DFT results

compound, symmetry, method, remark, calculated VBM–CBM gap [eV]
triclinic Na₂B₁₄P₂O₄N₁₅H₃, P1̄, HSE06, -, 5.69
cubic yttrium aluminum chromium oxide (Y₃Al₃Cr₂O₁₂), Ia3̄d, HSE06, -, 4.97
Tb4FeCr3O12, P21/c, HSE06, 4f levels left out, 3.40
monoclinic SnCdK₂TeSeS₂, Cm, r²SCANh, -, 2.86